| formula | symmetry | theory | result |
|---|---|---|---|
| Cu5(SeO3)4Cl2 | P21/c | r2SCAN | electron effective mass along an axis tilted 4 degrees from [10−1] 19 m_0; electron effective mass along an axis tilted 25 degrees from [101] 38 m_0 |
| Cs2K3AuP2 | P63/mmc | r2SCAN+rVV10 | m_e* in the ab plane 0.38 m_0; electron effective mass along c 0.40 m_0 |
| FeAs2 | Pnnm | r2SCAN | electron mass parallel to the a-axis 1.1 m_0; electron effective mass along c 1.1 m_0; m_e*[010] 3.0 m_0 |
| Rb2Bi2USe6 | C2/m | r2SCAN+rVV10 | electron effective mass in a direction tilted 5 degrees from the c axis 18 m_0; effective mass of conduction electrons along a direction inclined 5° to the reciprocal lattice vector a* 21 m_0; m_e*[010] 47 m_0 |
| PaOSI | R3m | r2SCAN+rVV10 | m_e* in the ab plane 6.8 m_0; electron effective mass along c 9.5 m_0 |
| Rb3Pa2UN6 | C2/m | r2SCAN | effective electron mass along c* 1.2 m_0; electron mass parallel to the a-axis 1.9 m_0; m_e*[010] 1.9 m_0 |
| Fr2SiS4 | C2/m | r2SCAN+rVV10 | m_e*[010] 1.5 m_0; effective mass of conduction electrons along a direction inclined 8° to the reciprocal lattice vector a* 1.8 m_0; electron effective mass in a direction tilted 8 degrees from the c axis 6.5 m_0 |
| Rb6O2BrCl | Cmmm | r2SCAN+rVV10 | m_e*[010] 0.38 m_0; electron mass parallel to the a-axis 0.38 m_0; electron effective mass along c 0.40 m_0 |
| K3Tl(SeO3)2 | P-3 | r2SCAN | m_e* in the ab plane 1.2 m_0; electron effective mass along c 1.2 m_0 |
| NaLiSc2F8 | Cmmm | r2SCAN | electron effective mass along c 2.9 m_0; m_e*[010] 11 m_0; electron mass parallel to the a-axis 16 m_0 |
| C2H5CuO4P | P21/c | r2SCAN+rVV10 | electron effective mass along c 42 m_0 |
| Dy-211 (BaDy2CuO5) | - | r2SCAN | m_e*[010] 7.5 m_0; electron mass parallel to the a-axis 14 m_0 |
| Na2AcIO6 | P21/c | r2SCAN | m_e*[010] 0.59 m_0; effective mass of conduction electrons along a direction inclined 8° to the reciprocal lattice vector a* 0.60 m_0; electron effective mass in a direction tilted 8 degrees from the c axis 0.66 m_0 |
| LaPa3N6 | P21/m | r2SCAN | m_e*[010] 0.68 m_0; m_e* (3° from [100]) 1.3 m_0; electron effective mass m_e* at 3° from the (001) normal 5.9 m_0 |
| K2CuIBr6 | I4/mmm | r2SCAN+rVV10 | m_e* in the ab plane 0.19 m_0; electron effective mass along c 2.4 m_0 |
| Ba3Rh2MoO9 | P63/mmc | r2SCAN | m_e* in the ab plane 9.5 m_0; electron effective mass along c 5.8 m_0 |
| NaAc3Mn2O9 | P-3m1 | r2SCAN+U | m_e* in the ab plane 1.1 m_0; electron effective mass along c 1.4 m_0 |
| AgNpO2(SeO3) | P-1 | r2SCAN | electron effective mass in a direction tilted 2 degrees from the c axis 5.9 m_0 |
| Ce2N2S | P-3m1 | r2SCAN | m_e* in the ab plane 7.6 m_0; electron effective mass along c 4.9 m_0 |
| KDy(SO4)2·H2O | P21/c | r2SCAN | electron effective mass in a direction tilted 6 degrees from the c axis 0.63 m_0; m_e*[010] 0.64 m_0; effective mass of conduction electrons along a direction inclined 6° to the reciprocal lattice vector a* 0.67 m_0 |
| Cs2AuF6 | I4/mmm | r2SCAN | m_e* in the ab plane 11 m_0; electron effective mass along c 6.0 m_0 |
| CaMgSc4O8 | R3m | r2SCAN | m_e* in the ab plane 1.0 m_0; electron effective mass along c 1.1 m_0 |
| CaMgP2Se6 | R3 | r2SCAN+rVV10 | m_e* in the ab plane 0.48 m_0 |
| C8H8Cl2O6 | P21/c | r2SCAN+rVV10 | m_e*[010] 2.7 m_0; electron effective mass along c 4.6 m_0 |